DFT results

1. Sr4Ni2Pt6Si7Ge (I-42m): MACE-MPA-0 (machine-learned potential) bulk modulus B0 102 GPa